SiC [F-43m], constant hydrostatic P = 8 GPa, tension ∥ [100], other σ_ij relaxed, σ and ε referenced to the state under P alone
functional: r2SCAN
distance between the Si-C neighbours that the load stretches most (at 27.5% tensile strain): 2.019 Å
distance between the Si-C neighbours that the load stretches most (at 30% tensile strain): 2.039 Å
distance between the Si-C neighbours that the load stretches most (at 32.5% tensile strain): 2.060 Å
distance between the Si-C neighbours that the load stretches most (at 35% tensile strain): 2.076 Å
distance between the Si-C neighbours that the load stretches most (at 37.5% tensile strain): 2.092 Å
distance between the Si-C neighbours that the load stretches most (at 40% tensile strain): 2.104 Å